According to HSE06+D3(BJ), an S vacancy near the interface of amorphous HfO2 on monolayer MoS2 (1.5 Å into the monolayer MoS2 from interface 2, at a site bonded to 3 Mo, Fermi level at the VBM of monolayer MoS2, against orthorhombic S8) (remark: one site in one model; a broken-symmetry spin state; not checked against measurements) has a ΔEf, charge state -1 of 4.98 eV.
At the rev-vdW-DF2 level, O2_Se in free-standing monolayer 1T-HfSe2 (remark: depends on the cell's size; the same atoms are lower as another defect; one charge is never the lowest in HSE06 (negative U); such values missed their lab check) shows an ε(0/-) − Ev of 0.20 eV, an Ec − ε(0/-) of 0.36 eV and a (0/-1) charge transition level relative to the vacuum level of -5.49 eV.